Simulation summary

| Compound | Space group | System | Method | Result |
|---|---|---|---|---|
| Ru2TiGe | P4/mmm | - | r²SCAN+rVV10 | modulus of elasticity in shear 102 GPa; elastic modulus 269 GPa |
| WMoO4 | Cmmm | - | r²SCAN+U | V/N 12 A^3/atom |
| SrY2Te4 | P2/m | - | r²SCAN's bands fitted to HSE06's (with spin-orbit coupling) | HSE06 band gap of the underlying bands, including spin–orbit coupling 1.04 eV |
| CdTi3O7 | Cc | - | DFT-HSE06 | calculated band gap 4.4 eV |
| pyrochlore scandium disilicate | Fd-3m | - | r²SCAN+rVV10 | magnetization M 0.0 μ_B/atom |
| ZnGaPS | R3m | - | DFT-HSE06 | minimum vertical separation between the two lowest conduction bands near the CBM (HSE06, up to 5 eV) 0.24 eV |
| Ba3Nb2O7 | I4/mmm | - | DFT-r2SCAN | volumetric mass density 6.50 g cm⁻³; cohesion energy 6.31 eV atom⁻¹; electronic density of states at the Fermi level N(EF) 0.23 per eV per atom |
| Pt3Sn2Bi | Cmcm | - | DFT-r2SCAN | V/N 21 A^3/atom |
| Ca3YCu4O8 | I4/mmm | - | DFT-r2SCAN | polarised reflectance contrast ΔR at 633 nm 40 points; average interband ε2 from 800 to 2500 nm 11.8; spectrally averaged (700–1350 nm) volume-normalised absorption of a small nanosphere in water 14.5 μm² per μm³; spectrally averaged (400–700 nm) volume-normalised absorption of a small nanosphere in water 21.5 μm² per μm³ |
| ZnFe2S3 | Cmc21 | - | DFT-r2SCAN | V/N 19 A^3/atom |
| Mg3NiSi2O8 | R-3m | (10-11) face | r²SCAN+U | specific surface energy 2.0 J m-2 |
| Cs3RbTe3S3 | P1 | - | DD-RSH-CAM with spin-orbit coupling | calculated band gap 2.3 eV |
| Y2Al2C3 | R-3m | temperature: 600, bands: hse06 | Boltzmann transport with scattering in proportion to the density of states (r²SCAN's bands fitted to HSE06's, with spin-orbit coupling) | Seebeck coefficient α (no doping, 600 K, 1/τ ∝ DOS) -256 μV/K |
| yttrium pyrogermanate | C2/m | - | DFT-HSE06 | calculated minimum direct band gap 5.90 eV |
| Ga2GeTe | Pmc2_1 | - | r²SCAN+rVV10, without spin-orbit coupling, at 300 K | DOS effective mass of electrons mde 0.42 mₑ; hole DOS mass 0.78 mₑ |
| CuGe2 | Fm-3m | (211) face | DFT-r2SCAN | vacuum work function 4.5 eV |